Computed values

Calculations on an In atom (bonded to 4 O; 3.14 Å from the defect) at an O vacancy holding one H (charge -1; as H on metal; the missing O was bonded to 2 Ga and 1 Zn; nearest metals Ga at 1.4 Å, Ga at 1.4 Å, Zn at 1.9 Å, Ga at 3.8 Å and In at 3.8 Å) in a-InGaZnO₄ at a low density of 5.24 g/cm³ with LAK on r²SCAN geometries (remark: such values missed their lab check, which had only other elements; a learned potential made the glass; metals trap two of the electrons, and in HSE06 such forms are almost never as stable as charge +1) yield a ¹¹⁵In quadrupolar coupling constant C_Q of 224 MHz.